Simulation summary

KVCl3 (P6_3/mmc, No. 194)
functional: r2SCAN+rVV10
mass density: 2.72 g/cm3
energy above the convex hull of competing phases: -16 meV per atom
cohesive energy: 3.96 eV/atom

Cr2VO6 (P2_1, No. 4)
functional: r2SCAN+U+rVV10
maximum on-site magnetic moment: 2.10 Bohr magnetons
spontaneous magnetization: 0.67 T
Fermi-level spin polarization magnitude: 100 %
magnetic energy difference ΔE = E_other − EFM (lowest-energy other order): 14 meV per magnetic atom

LiCuFe2Te2Se2 (P2221)
functional: GGA-PBEsol
stabilization energy of the best altermagnetic state over the best non-altermagnetic state: 89.4 meV per magnetic atom
mean altermagnetic spin-splitting energy ⟨ΔE⟩: 0.042 eV
maximum altermagnetic splitting ΔE_max: 0.27 eV
transport spin polarization for the optimal current direction: 5 %

Pd3Pb2S2 (Cmmm, No. 65)
functional: GGA-PBE
net magnetic moment μ: 0.00 μB/atom